Calculations on Pb$_{As}$ (3-fold site) in MoNiAs (P-62m, #189) (1 in 9) with r²SCAN yield an average DOS within approximately ±0.4 eV of the Fermi level of 0.695 states/eV per atom.

With r²SCAN, we obtain for Ga substituting for Sn in Mg3Au4Sn (Im-3m) (1 in 4) an average DOS within approximately ±0.4 eV of the Fermi level of 0.275 states/eV per atom.

Calculations on a neutral Ir vacancy in CrIr2Rh (I4/mmm) (32-atom cell) with r²SCAN yield an average DOS within approximately ±0.4 eV of the Fermi level of 1.007 states/eV per atom, a spin polarization around the Fermi energy of 6.32 %, a total magnetic moment per cell of 14.81 μB and a max. atomic spin moment m$_{s}$ of 2.584 μB.

With LDA, we obtain for Cs substituting for Rb in Rb2NaMgF6 (I4/mmm) (1 in 6) an average DOS within approximately ±0.4 eV of the Fermi level of 1.391 states/eV per atom.

With r²SCAN, we obtain for a S-for-O substitution (S_O) (site 3 of 4) in orthorhombic V2TiMoO8 (Cmm2) (1 of 16 replaced) an average DOS within approximately ±0.4 eV of the Fermi level of 0.322 states/eV per atom and a max. atomic spin moment m$_{s}$ of 1.507 μB.

Calculations on HfTi$_{2}$PtAu$_{2}$Al$_{3}$ (Amm2, #38) with r²SCAN yield an average DOS within approximately ±0.4 eV of the Fermi level of 0.451 states/eV per atom.

Calculations on LaY$_{4}$Se$_{5}$ (R-3m, #166) with HSE12s yield an average DOS within approximately ±0.4 eV of the Fermi level of 0.438 states/eV per atom.

With GGA-PBEsol, we obtain for Mn$_{Sc}$ in UScS$_{3}$ (Cmcm, #63) (1 in 6) an average DOS within approximately ±0.4 eV of the Fermi level of 1.313 states/eV per atom, a spin polarization around the Fermi energy of 79.42 %, a total magnetic moment per cell of 18.61 μB and a max. atomic spin moment m$_{s}$ of 3.671 μB.

Calculations on Fe$_{Ag}$ in L12 Pt$_{3}$Ag (Pm-3m, #221) (1 in 8) with r²SCAN yield an average DOS within approximately ±0.4 eV of the Fermi level of 0.811 states/eV per atom, a spin polarization around the Fermi energy of -5.23 %, a total magnetic moment per cell of 4.524 μB and a max. atomic spin moment m$_{s}$ of 3.616 μB.

Calculations on Hf$_{Sr}$ (16-fold site) in Sr$_{3}$Ag$_{11}$ (C2/m, #12) (1 in 6) with HSE yield an average DOS within approximately ±0.4 eV of the Fermi level of 0.362 states/eV per atom.

Calculations on Ba2Au3Sn4Ge (P-4m2) with HSE yield an average DOS within approximately ±0.4 eV of the Fermi level of 0.324 states/eV per atom.

With HSE, we obtain for Vac$_{La}^{×}$ in La$_{2}$Cu$_{3}$AuAs$_{4}$ (P-4m2, #115) (40-atom cell) an average DOS within approximately ±0.4 eV of the Fermi level of 0.192 states/eV per atom.

With r²SCAN, we obtain for Hf$_{2}$Ni$_{2}$Sn (P4$_{2}$/mnm, #136) an average DOS within approximately ±0.4 eV of the Fermi level of 0.420 states/eV per atom.

With LDA, we obtain for W$_{4}$Ta$_{7}$Mo$_{5}$ (P-43m, #215) an average DOS within approximately ±0.4 eV of the Fermi level of 0.640 states/eV per atom.

Calculations on Ni$_{Ru}$ (next to 3 La and 6 Mg) in MgLaRu (P31m, #157) (1 in 9) with MS-B86bl yield an average DOS within approximately ±0.4 eV of the Fermi level of 0.569 states/eV per atom.

With HSE, we obtain for V$_{2}$CoAl (I4/mmm, #139) an average DOS within approximately ±0.4 eV of the Fermi level of 0.378 states/eV per atom, a spin polarization around the Fermi energy of -6.17 % and a max. atomic spin moment m$_{s}$ of 1.461 μB.

Calculations on Se$_{Te}$ in Sc$_{6}$IrTe$_{2}$ (P31m, #157) (1 in 12) with HSE yield an average DOS within approximately ±0.4 eV of the Fermi level of 0.584 states/eV per atom.

With MS-B86bl, we obtain for Vac$_{Po}^{×}$ in Ba$_{2}$CuPoO$_{6}$ (Fm-3m, #225) (40-atom cell) an average DOS within approximately ±0.4 eV of the Fermi level of 0.638 states/eV per atom.

With LDA, we obtain for Ag$_{Ba}^{×}$ in BaAgO$_{2}$ (P4/mmm, #123) (32-atom cell) an average DOS within approximately ±0.4 eV of the Fermi level of 0.580 states/eV per atom.

Calculations on Li substituting for Si in Ru2Si (Pnma) (1 in 8) with LDA yield an average DOS within approximately ±0.4 eV of the Fermi level of 0.887 states/eV per atom.

With SG4, we obtain for In$_{Mg}$ (12-fold site) in Mg$_{9}$LaGa$_{3}$ (P-1, #2) (1 in 18) an average DOS within approximately ±0.4 eV of the Fermi level of 0.412 states/eV per atom.

With HISS, we obtain for CaY2SnN (P4/mmm) an average DOS within approximately ±0.4 eV of the Fermi level of 0.337 states/eV per atom.

With r²SCAN, we obtain for ZrAuGe$_{2}$ (P4/nmm, #129) an average DOS within approximately ±0.4 eV of the Fermi level of 0.418 states/eV per atom.

Calculations on I$_{Te}$ (6-fold site) in a sheet of Bi$_{3}$Te$_{4}$ (6.25% I) with HSE yield an average DOS within approximately ±0.4 eV of the Fermi level of 0.409 states/eV per atom.